Crystal  System  Functional  Remark  q_Bader(attacked Ga) [e]  Bader charge on the leaving O atom [e]  Bader charge of the molecule's attacking hydrogen [e]  net Bader charge on the transferring H [e]
amorphous phase of InGaZnO4  reaction Ga-O + H2 → Ga-H + H-O of one molecule with one Ga-O bond, at one 1.86 Å bond picked as typical, with the attacked Ga bonded to 4 O, and the leaving O to 2 Ga, 1 Zn and 1 In at angles of 83°, 98° and 116° to the bond, at the transition state  r2SCAN+rVV10  a learned potential made the glass; other bonds change too; reducing the cations instead may be far more favourable; the attacked bond doesn't fully break  1.88  -1.23  -0.29  0.28